crystal & space group & system & functional & remark & result \\
\hline
Mo$_2$TaW(010) & Immm & film 6.7 angstroms in thickness & r2SCAN & - & density of states within about 0.2 eV of the Fermi level 0.994 states/eV per atom \\
BiCoCuSn(11$\bar{2}$0) & P3m1 & film 6.1 angstroms in thickness & LDA & - & calculated band gap 0.00 eV \\
AgBa$_2$Sn$_4$Zn$_3$ & P$\bar{4}$m2 & neutral tin-site vacancy (VSn) (site 2 of 3), 30-atom simulation cell, with respect to the elemental phases & PBEsol & - & formation energy 0.99 eV \\
InLaZn & P6$_3$mc & cadmium incorporated on the zinc sublattice (CdZn), 1 out of 8 & LDA & doubtful: it includes the strain energy of another functional's geometry & substitution energy -0.05 eV \\
Sr2ScRuO6 & R-3 & neutral Li interstitial, 30-atom cell & HSEsol & not the ground state & calculated widest gap near the Fermi level 1.015 eV; net spin moment of the cell 8 μB; largest spin moment on one atom 1.725 μB \\
In4AlAs2Sb3 & Imm2 & - & EV93 & doubtful: the gap is so narrow that the bands may be inverted & electron effective mass 0.03 m_e \\
AgCl$_3$Cs & I4/mmm & barium incorporated on the cesium sublattice (BaCs), 1 out of 6 & r2SCAN & doubtful: the cell, or its vacuum, may be too small for this result & mean distance from the doped site to its 12 nearest neighbours 3.506 Å \\
Mn2Ni3Ge & R-3m & neutral Ni-on-Ge antisite, 24-atom cell, from the pure elements & r²SCAN+rVV10 & doubtful: it includes the strain energy of another functional's geometry & formation energy 1.12 eV \\
Ag$_3$AuCa$_2$Ge$_2$S$_8$ & P2 & - & SCAN+rVV10 & doubtful: it includes the strain energy of another functional's geometry & formation energy -0.82 eV/atom \\
AuGaS2 & R-3m & (11-20) surface, 5.4 Å film & optB88-vdW & doubtful: it includes the strain energy of another functional's geometry & surface energy 0.55 J/m2 \\
Ga$_5$PtSc$_3$ & P$\bar{6}$2m & - & PET-OMat-S (machine-learned potential) & - & lowest optical phonon at the zone centre (negative if imaginary) 90.18 cm⁻¹ \\
Fe8Pt6CoPd & P-1 & - & HSE12s & doubtful: the cells may differ in a second way, such as a distortion that only some of them made, so their differences needn't come from the stated change & density of states within about 0.4 eV of the Fermi level 0.268 states/eV per atom; spin polarisation near the Fermi level -35.74 % \\
Co$_2$FePt & P4/mmm & neutral iron-site vacancy (VFe), 32-atom supercell & PBEsol & - & density of states within about 0.4 eV of the Fermi level 1.154 states/eV per atom; spin polarisation near the Fermi level -43.32 %; net spin moment of the cell 48.41 μB; largest spin moment on one atom 2.852 μB \\
AgAlLaY(110) & F$\bar{4}$3m & film 10.4 angstroms in thickness & PBEsol & - & calculated band gap 0.00 eV \\
Ta2Nb4CN5 & C2/m & (100) surface, 16.9 Å film & r2SCAN & - & density of states within about 0.2 eV of the Fermi level 0.317 states/eV per atom \\
Al$_4$As$_8$GaIn$_3$ & Cm & silicon incorporated on the indium sublattice (SiIn) (site 3 of 3), 1 out of 6 & r²SCAN+rVV10 & doubtful: the moment doesn't fit the electron count, so bands are partly filled on this k-mesh & calculated widest gap near the Fermi level 0.737 eV; calculated gap between filled and empty levels 0.000 eV \\